Calculated properties

a shorted capacitor of polar (Pca21) Hf0.5Zr0.5O2 (001) between Mo(110) electrodes, 8 cation planes thick, ordered alloy, bcc Mo strained to fit the film, single domain, polarization counted from cubic fluorite, with Si in place of all the outermost cations at its top interface, polarized away from the top interface; RPBE on r2SCAN+rVV10 geometries (remark: not checked against measurements); out-of-plane internal field E_int in the film (positive if parallel to the polarization): -0.1 MV/cm
ferroelectric Pca2_1 Hf0.5Zr0.5O2(001) film sandwiched between W(110) electrodes under short-circuit conditions, 8 cation layers thick, ordered alloy under +1% biaxial strain, bcc W strained to match the film, abrupt interfaces, single domain, polarization relative to cubic fluorite; PBEsol on r2SCAN+rVV10 geometries (remark: not checked against measurements); out-of-plane internal field E_int in the film (positive if parallel to the polarization): 1.5 MV/cm
a shorted capacitor of tetragonal (P4mm) PbTiO3 (001) between Pt(001) electrodes, 17 cation planes thick, ending in TiO2, fcc Pt strained to fit the film, abrupt single-domain model, with Nb in place of all the outermost cations at its top interface, polarized away from the top interface; RPBE on r2SCAN+rVV10 geometries (remark: not checked against measurements); out-of-plane internal field E_int in the film (positive if parallel to the polarization): 0.3 MV/cm
a shorted capacitor of tetragonal (P42/nmc) Hf0.5Zr0.5O2 (100) between Ti-ended TiN(111) electrodes, 8 cation planes thick, ordered alloy, clamped to the polar phase's lattice, pseudocubic indices, fourfold axis in the plane along the polar phase's long axis, rock-salt TiN strained to fit the film, abrupt single-domain model; r2SCAN+rVV10 (remark: not checked against measurements); electric field across the film thickness (magnitude): 0.0 MV/cm